{"formula": "Sr₄Dy₄AgCu₂AuTe₆Se₆", "sg": "Pm", "case": "temperature: 100", "xc": "r2SCAN+rVV10", "lattice thermal conductivity along c at 100 K by the Boltzmann equation in r2SCAN [W/(m K)]": 1.38}
{"formula": "B2O3", "sg": "Fdd2", "xc": "HSE", "net magnetic moment [μB per atom]": 0.00}
{"formula": "LiSr₆Y₂O₉", "sg": "P3̄1m", "case": "(21̄1̄2) face", "xc": "r²SCAN", "surface energy [J/m²]": 0.42}
{"formula": "SrPt₂S₃", "sg": "P4̄m2", "case": "temperature: 300", "xc": "Boltzmann equation in PET-MAD, on a structure that the potential relaxed and DFT didn't", "share of the lattice thermal conductivity that is tunnelling between modes at 300 K by the Boltzmann equation in a learned potential [%]": 1.14, "share of the heat-carrying phonons' scattering that is by four-phonon collisions at 300 K by the Boltzmann equation in a learned potential [%]": 8.8, "free path beyond which half of the heat is carried at 300 K by the Boltzmann equation in a learned potential [nm]": 43.0, "lattice thermal conductivity along a at 300 K by the Boltzmann equation in a learned potential [W/(m K)]": 8.34, "lattice thermal conductivity along b at 300 K by the Boltzmann equation in a learned potential [W/(m K)]": 8.34, "lattice thermal conductivity along c at 300 K by the Boltzmann equation in a learned potential [W/(m K)]": 3.61}
{"formula": "BaAgCuGeTe₄", "sg": "P3₁", "xc": "HSE", "calculated least direct gap [eV]": 1.35}
{"formula": "Sc₂PtAuSiSb", "sg": "R3m", "xc": "r²SCAN", "volume [Å³ per atom]": 20.5}
{"formula": "Cs₂KCuSiTe₄", "sg": "P2₁2₁2₁", "case": "non-spin-polarized", "xc": "HSE", "volume [Å³ per atom]": 38.8}
{"formula": "VSi(PO₄)₂", "sg": "Pccn", "xc": "r2SCAN+U", "volume [Å³ per atom]": 13.6}
{"formula": "K₆Ca₄Mn₁₀Sn₃Sb₇", "sg": "P4mm", "xc": "GGA-PBEsol", "density [g/cm³]": 4.63, "energy above competing phases [meV/atom]": 212, "states at Fermi level [per eV per atom]": 0.32}
{"formula": "ThZr₂GeO₈", "sg": "Cm", "xc": "r²SCAN", "static dielectric constant": 25.1}
{"formula": "LiW₂O₄IBr₄", "sg": "P1̄", "xc": "r2SCAN+rVV10", "shear modulus [GPa]": 11, "Young's modulus [GPa]": 28}
{"formula": "Sc₂BiO", "sg": "P4/nmm", "xc": "r²SCAN", "bulk modulus [GPa]": 94}
{"formula": "LuAuSn", "sg": "F-43m", "xc": "r²SCAN", "formation energy [eV per atom]": -0.88}
{"formula": "Hf₂TeSe₂S", "sg": "P2/m", "case": "temperature: 300, bands: hse06, doping: 20", "xc": "Boltzmann transport with scattering in proportion to the density of states (r2SCAN's bands fitted to HSE06's, with spin-orbit coupling)", "Seebeck coefficient with 10²⁰ electrons per cm³ at 300 K, with scattering in proportion to the density of states [μV/K]": -28, "Seebeck coefficient with 10²⁰ holes per cm³ at 300 K, with scattering in proportion to the density of states [μV/K]": 54}
{"formula": "Ir₄Si₅", "sg": "P2₁/m", "xc": "r²SCAN", "product of λ and the phonons' mean square energy in r2SCAN [meV²]": 171, "logarithmic mean energy of the phonons that couple in r2SCAN [meV]": 14.6}
{"formula": "Cd₃In", "sg": "Cmcm", "xc": "r2SCAN+rVV10, from the Fermi surface", "mean plasma frequency [eV]": 7.46}